DFT (r2SCAN) gives Sr7Sb2O12 (space group R32, no. 155) a V/N of 15.6 Å^3/atom.